Formula & Symmetry & Case & Theory & Remark & Result \\
\hline
the reactant complex of the gas-phase protolysis Ta(CH3)Cl2F2 + HF → TaCl2F3 + CH4 & - & singlet & ωB97M-V//ωB97X-D3(BJ) & not checked against measurements & enthalpy minus the summed enthalpies of the isolated reactants, all at 298 K -20.6 kJ mol⁻¹ \\
bare Pt(111) & - & C atom (bonded to H and 2 C, and to Pt of the surface) of intact adsorbed hexafluoroacetylacetone (enol), coverage 0.94 per nm² & PBEsol ΔSCF on r²SCAN+rVV10 geometries & its lab check passed, but had no case like this & C 1s core-level binding energy relative to E$_F$ (calibrated against one experimental peak) 284.38 eV \\
amorphous In-Ga-O with In:Ga = 1:2 & - & O atom (bonded to 1 In and 2 Ga; 3.20 Å from the defect) at an O vacancy (charge 0; the missing O was bonded to 3 Ga; nearest metals Ga at 1.5 Å, Ga at 1.6 Å, Ga at 2.6 Å, In at 3.1 Å and Ga at 3.4 Å) & r²SCAN & such values missed their lab check; a learned potential made the glass & C_Q(¹⁷O) 4.53 MHz; η (EFG) 0.56 \\
beta-Ga2O3 & C2/m & Be on Ga's site, charge 0, spin 1/2, on the Ga site with 4 O at a mean 1.84 Å, about Cs symmetry, nucleus: Ga with 4 O at 1.82 to 1.86 Å, 3.24 Å from the atom with the most spin & HSE06 & - & C$_Q$(⁶⁹Ga) -16.1 MHz; quadrupole asymmetry parameter 0.61; net spin within the atom's Voronoi cell -0.001 electrons \\
Ge(001)-(2×1) with no spectator adsorbates around the reaction site & - & reaction CH2* → CH* + H* (decomposition of an adsorbed fragment; the group's H moves to a surface Ge atom that is two bonds from its site) bridging the two atoms of one dimer (Ge and Ge), slab model with a 2.56 nm² lateral cell & transition-state theory on HSE06-D3(BJ)//r²SCAN+rVV10 & r2SCAN+rVV10 missed its lab check on barriers; other bonds change too; the surface rearranged as it relaxed & log10 k$_{IS}$→TS (k in s⁻¹, IS = start of the path) at 300 °C -9.6; log10 k$_{IS}$→TS (k in s⁻¹, IS = start of the path) at 400 °C -6.2; log10 k$_{IS}$→TS (k in s⁻¹, IS = start of the path) at 500 °C -3.7 \\
gaseous VEt3(OH) & - & name: triethyl(hydroxo)vanadium & G0W0@ωB97X-D3(BJ)//ωB97X-D3(BJ) & not checked against measurements & vertical ionization energy from occupied level 1 (counted from the HOMO, degenerate levels as one) 7.7 eV; vertical ionization energy from occupied level 2 (counted from the HOMO, degenerate levels as one) 9.2 eV; vertical ionization energy from occupied level 3 (counted from the HOMO, degenerate levels as one) 9.4 eV; vertical ionization energy from occupied level 4 (counted from the HOMO, degenerate levels as one) 9.4 eV; vertical ionization energy from occupied level 5 (counted from the HOMO, degenerate levels as one) 9.4 eV; vertical ionization energy from occupied level 6 (counted from the HOMO, degenerate levels as one) 11.7 eV \\
a-InGaZnO$_4$ (cooling rate 270 K/ps) & - & O atom (neighbours Ga at 1.85 Å (which has 4 O), Ga at 1.95 Å (5 O), Zn at 2.10 Å (4 O), In at 2.24 Å (5 O); 2.92 Å from the defect) at an O vacancy (charge +2; the missing O was bonded to 2 In and 1 Ga; nearest metals In at 2.6 Å, In at 2.6 Å, Zn at 2.8 Å, In at 2.9 Å and Ga at 3.1 Å) & r²SCAN with half a core hole & such values missed their lab check; a learned potential made the glass & O K-edge absorption onset shift relative to the same atom without the defect 0.42 eV; O K-edge absorption centroid shift relative to the same atom without the defect 0.48 eV \\
VN & P-6m2 & dissolved Si, rich limits set by the pure elements or spontaneous vacancies, ignoring other compounds & r²SCAN & not checked against measurements & equilibrium interstitial diffusion activation energy Q in the V-rich limit, measured from its lowest-energy site 6.68 eV; equilibrium interstitial diffusion activation energy Q in the N-rich limit, measured from its lowest-energy site 9.39 eV \\